With rev-vdW-DF2, we obtain for SiSe (Cmc2₁, no. 36) a formation energy of -0.26 eV per atom.